Simulation summary

compound; space group; system; functional; remark; result
orthorhombic GeMgN₂(100) surface; -; thickness t = 13.7 Å; DFT (LDA); -; "avg. NN distance rNN 1.862 Å; slab thickness between the outermost nuclei 11.99 Å; minimum interatomic distance 1.745 Å"
InSe(001) surface; Pnnm; thickness t = 10.3 Å; DFT-PBEsol; -; "avg. NN distance rNN 2.596 Å; slab thickness between the outermost nuclei 8.486 Å; minimum interatomic distance 2.520 Å"
O₂Sn; P6₃mc; sheet, 5-layer slab; r2SCAN+D3(BJ); -; "avg. NN distance rNN 2.095 Å; geometric thickness (center to center of the outermost atoms) 19.60 Å; mean interlayer spacing ⟨d⟩ 4.405 Å"
ordered CdS₀.₅Se₀.₅(110) surface; P4/mmm; thickness t = 8.3 Å; DFT-PBEsol; -; "avg. NN distance rNN 2.698 Å; slab thickness between the outermost nuclei 5.801 Å; minimum interatomic distance 2.596 Å"
ClNOs₂P₂(010) surface; Pc; thickness t = 5.6 Å; DFT (LDA); -; "avg. NN distance rNN 2.008 Å; slab thickness between the outermost nuclei 5.889 Å; minimum interatomic distance 1.685 Å"
IrO2; Pa-3; (001) surface, 4.9 Å film; DFT-PBEsol; -; "avg. NN distance rNN 1.904 Å; slab thickness between the outermost nuclei 3.873 Å; minimum interatomic distance 1.869 Å"
ordered W₀.₅Mo₀.₅S₂; Cm; sheet, 1L; PBE+D3(BJ); -; "avg. NN distance rNN 2.405 Å; geometric thickness (center to center of the outermost atoms) 3.145 Å; lattice parameter a 3.156 Å; unit-cell parameter b 5.467 Å"
CdMoO₆Te; P4̄2₁m; sheet, 1L; r2SCAN+D3(BJ); -; "avg. NN distance rNN 1.860 Å; geometric thickness (center to center of the outermost atoms) 7.776 Å; lattice parameter a 5.260 Å"
Mg3Zn2O5; -; (100) film, about 13 Å thick ({211} on the underlying cubic axes), with Cu for the outermost Zn; DFT-PBEsol; -; "avg. NN distance rNN 2.017 Å; geometric thickness (center to center of the outermost atoms) 11.73 Å; substituent–host nearest-neighbor distance in the film 1.876 Å"
As₂GaIn₂N(100) surface; I4̄m2; thickness t = 6.0 Å; DFT-PBE; -; "avg. NN distance rNN 2.348 Å; slab thickness between the outermost nuclei 4.856 Å; minimum interatomic distance 2.181 Å"
AsGePZn(112̄0) surface; R3m; thickness t = 5.9 Å; DFT-PBEsol; -; "avg. NN distance rNN 2.315 Å; slab thickness between the outermost nuclei 4.405 Å; minimum interatomic distance 2.230 Å"
HgZnTe2; P3m1; (11-20) surface, 9.0 Å film; DFT-PBE; -; "avg. NN distance rNN 2.684 Å; slab thickness between the outermost nuclei 7.509 Å; minimum interatomic distance 2.610 Å"
AgIn₂; -; (101) film, thickness ≈ 9 Å, Au substituted for the outermost In; DFT-PBE; -; "avg. NN distance rNN 2.849 Å; geometric thickness (center to center of the outermost atoms) 6.580 Å; substituent–host nearest-neighbor distance in the film 2.847 Å"
IrPtCoAl3; P4mm; (110) surface, 8.1 Å film; DFT-PBEsol; -; "avg. NN distance rNN 2.503 Å; slab thickness between the outermost nuclei 6.377 Å; minimum interatomic distance 2.371 Å"
Al₂NiRu(110) surface; P4/mmm; thickness t = 4.2 Å; DFT-PBEsol; -; "avg. NN distance rNN 2.464 Å; slab thickness between the outermost nuclei 2.137 Å; minimum interatomic distance 2.442 Å"
HfZrN2; P-6m2; (11-20) surface, 7.9 Å film; DFT-PBEsol; -; "avg. NN distance rNN 2.155 Å; slab thickness between the outermost nuclei 6.273 Å; minimum interatomic distance 2.065 Å"
Ir2SbAsS2; P21; (001) surface, 17.7 Å film; DFT-PBEsol; -; "avg. NN distance rNN 2.373 Å; slab thickness between the outermost nuclei 16.48 Å; minimum interatomic distance 2.227 Å"
Al₃Pt₂(101̄0) surface; P3̄m1; thickness t = 14.6 Å; DFT-PBEsol; -; "avg. NN distance rNN 2.487 Å; slab thickness between the outermost nuclei 13.11 Å; minimum interatomic distance 2.434 Å"
zinc-blende InP; F-43m; (110) surface, 6.3 Å film; DFT-PBE; -; "avg. NN distance rNN 2.555 Å; slab thickness between the outermost nuclei 4.658 Å; minimum interatomic distance 2.537 Å"
CGeSi₂(112̄0) surface; P3m1; thickness t = 5.2 Å; DFT-PBEsol; -; "avg. NN distance rNN 2.046 Å; slab thickness between the outermost nuclei 4.641 Å; minimum interatomic distance 1.756 Å"
WC-type NNb(112̄0) surface; -; thickness t = 5.9 Å; DFT-PBEsol; -; "avg. NN distance rNN 2.102 Å; slab thickness between the outermost nuclei 4.200 Å; minimum interatomic distance 2.042 Å"
NbPdS₆Ta; Cm; sheet, 2-layer slab; PBE+D3(BJ); -; "avg. NN distance rNN 2.405 Å; geometric thickness (center to center of the outermost atoms) 9.401 Å; mean interlayer spacing ⟨d⟩ 5.734 Å"
CTaTi(110) surface; Imma; thickness t = 6.5 Å; DFT-PBEsol; -; "avg. NN distance rNN 2.092 Å; slab thickness between the outermost nuclei 4.571 Å; minimum interatomic distance 2.060 Å"
Co₄Fe₅Ni(110) surface; P4/mmm; thickness t = 4.0 Å; DFT-PBEsol; -; "avg. NN distance rNN 2.336 Å; slab thickness between the outermost nuclei 2.090 Å; minimum interatomic distance 2.332 Å"
L10 CuNi(110) surface; -; thickness t = 10.3 Å; DFT (LDA); -; "avg. NN distance rNN 2.409 Å; slab thickness between the outermost nuclei 8.612 Å; minimum interatomic distance 2.375 Å"
Cu2TeSe; P-6m2; (11-20) surface, 4.1 Å film; DFT-PBE; -; "avg. NN distance rNN 2.493 Å; slab thickness between the outermost nuclei 2.781 Å; minimum interatomic distance 2.451 Å"
BLaNNi(100) surface; P4/nmm; thickness t = 3.8 Å; DFT-PBE; -; "avg. NN distance rNN 1.835 Å; slab thickness between the outermost nuclei 1.881 Å; minimum interatomic distance 1.426 Å"
SrCrO4; P21/c; (001) surface, 3.4 Å film; DFT-PBEsol; doubtful; "avg. NN distance rNN 1.781 Å; slab thickness between the outermost nuclei 3.166 Å; minimum interatomic distance 1.626 Å"
chalcopyrite CuInS2; I-42d; (110) surface, 9.9 Å film; DFT-PBE; -; "avg. NN distance rNN 2.325 Å; slab thickness between the outermost nuclei 8.312 Å; minimum interatomic distance 2.214 Å"
PdPt(110) surface; I4₁/amd; thickness t = 9.8 Å; DFT-PBE; -; "avg. NN distance rNN 2.699 Å; slab thickness between the outermost nuclei 8.361 Å; minimum interatomic distance 2.645 Å"
BaO₃Te(001) surface; P2₁/m; thickness t = 6.8 Å; DFT (r2SCAN); -; "avg. NN distance rNN 2.046 Å; slab thickness between the outermost nuclei 4.942 Å; minimum interatomic distance 1.865 Å"
δ′-NTi₂(001) surface; -; thickness t = 6.7 Å; DFT-PBE; -; "avg. NN distance rNN 2.054 Å; slab thickness between the outermost nuclei 4.682 Å; minimum interatomic distance 1.997 Å"